Calculated properties

With DFT (r2SCAN), we obtain for tetragonal AlGaMn2 in P4/mmm a volume of 13.4 Å^3/atom.

Calculations on rhombohedral BCGa2Hf4 in R3m ((2+2) SL) with PET-OMat-S (machine-learned potential) yield a volume of 17.1 Å^3/atom.